Computed values

SCAN predicts that a GaSb(110) slab (12.8 Å thick layer) has an electron affinity of 4.08 eV. When it is measured, the electron affinity is 4.06 eV (single crystal, (110) face, photoelectric threshold minus gap).